First-principles data

r2SCAN+rVV10 gives La6SnSb5 (C2/m) a distance between the nearest lanthanum and antimony atoms of 3.25 Å and a distance between the nearest lanthanum and tin atoms of 3.28 Å.
r2SCAN meta-GGA gives AgCoS$_{2}$ (P6$_{3}$/mmc) a distance between the nearest cobalt and sulfur atoms of 2.25 Å and a distance between the nearest silver and sulfur atoms of 2.38 Å.
r2SCAN meta-GGA predicts that CaNi2Cu (R3m) has a shortest Ni–Ni distance of 2.33 Å, a distance between the nearest nickel and copper atoms of 2.38 Å and a distance between the nearest calcium and nickel atoms of 2.74 Å.
r2SCAN meta-GGA gives La$_{2}$YRu (Cmcm) a distance between the nearest yttrium and ruthenium atoms of 2.81 Å and a distance between the nearest lanthanum and ruthenium atoms of 3.00 Å.
r2SCAN meta-GGA gives SrPdPt$_{2}$Ga$_{2}$ (P-3m1) a distance between the nearest platinum and gallium atoms of 2.50 Å, a distance between the nearest palladium and gallium atoms of 2.78 Å and a distance between the nearest strontium and platinum atoms of 3.31 Å.
r2SCAN meta-GGA gives Sr2InSnO6 (P21/c) a distance between the nearest tin and oxygen atoms of 2.05 Å, a distance between the nearest indium and oxygen atoms of 2.14 Å and a distance between the nearest strontium and oxygen atoms of 2.52 Å.
r2SCAN meta-GGA gives Y$_{5}$PdIn$_{4}$ (P4/mmm) a distance between the nearest yttrium and palladium atoms of 3.02 Å and a distance between the nearest yttrium and indium atoms of 3.28 Å.
r2SCAN meta-GGA gives NiIrB (F-43m) a distance between the nearest iridium and boron atoms of 2.19 Å and a distance between the nearest nickel and boron atoms of 2.19 Å.
r2SCAN meta-GGA predicts that YSc2AuN (P4/mmm, no. 123) has a distance between the nearest scandium and nitrogen atoms of 2.19 Å, a distance between the nearest yttrium and nitrogen atoms of 2.39 Å and a distance between the nearest yttrium and gold atoms of 3.10 Å.
r2SCAN+rVV10 predicts that K3NaPa2Te6 (C2/m) has a distance between the nearest protactinium and tellurium atoms of 3.10 Å, a distance between the nearest sodium and tellurium atoms of 3.25 Å and a distance between the nearest potassium and tellurium atoms of 3.42 Å.
r2SCAN meta-GGA gives TiV$_{2}$Ga (Cmcm) a shortest V–V distance of 2.57 Å, a distance between the nearest vanadium and gallium atoms of 2.60 Å and a distance between the nearest titanium and gallium atoms of 2.64 Å.
r2SCAN+U gives tetragonal BiCoO3 (P4mm) a distance between the nearest cobalt and oxygen atoms of 1.75 Å and a distance between the nearest bismuth and oxygen atoms of 2.27 Å.